Simulation summary

compound & symmetry & case & theory & work function [eV] \\
\hline
CuPdSc3 & No. 129 & (105) surface plane & r2SCAN & 3.6 \\
CaPrGe3 & Cmcm & (170) surface & r2SCAN & 3.7 \\
Th2O2S & P-3m1 & (0001) surface & r2SCAN & 2.1 \\
CoFeSc & No. 74 & (013) surface plane & r2SCAN & 3.7 \\
AsSbSc2 & No. 166 & (10-14) surface plane & r2SCAN & 4.3 \\
Ir4Re3 & No. 176 & (21-31) surface plane & r2SCAN & 5.3 \\
B2HNb5Se & No. 140 & (001) surface plane & r2SCAN & 4.0 \\
NTa3Zn & No. 63 & (130) surface plane & r2SCAN & 4.4 \\